DFT results

TM predicts that Mn₃WFe₂B₄ in Amm2, orthorhombic has a calculated Eg of 0.00 eV.
SCAN+rVV10 predicts that Cd₂OSe in I-42d, tetragonal has a calculated Eg of 0.20 eV.
r2SCAN predicts that a Fe₂Co₃Ge(10-10) slab in P-3m1, trigonal (13.8 Å film) has a calculated Eg of 0.00 eV.
optB88-vdW gives a CaIrNiP₂(100) slab in I-4m2, tetragonal (3.9 Å film) a calculated Eg of 0.00 eV.
HSE06 gives a Ba₂AuCu(11-20) slab in R3m, rhombohedral (6.8 Å film) a calculated Eg of 0.00 eV.
r2SCAN predicts that YAgSe₂ in P2/m, monoclinic has a calculated Eg of 1.93 eV.
HSE06 gives a TiTa₅W₆(001) slab in Immm, orthorhombic (6.8 Å film) a calculated Eg of 0.00 eV.
HSE06 gives a (110)-oriented film of TaCuZn₂ (about 8 Å thick) a calculated Eg of 0.00 eV.
SG4 predicts that Sc₄CuAg₅ in Cmmm, orthorhombic has a calculated Eg of 0.00 eV.
HSE06 predicts that the (11-20) surface of BaCuBi in P-6m2 (9.3 Å film) has a calculated Eg of 0.78 eV.
OFR2 gives Cd₂HgSeTe₂ in Cm, monoclinic a calculated Eg of 0.19 eV.
r2SCAN gives a Ti₂V₂GaS₈(110) slab in Imm2, orthorhombic (14.5 Å film) a calculated Eg of 0.00 eV.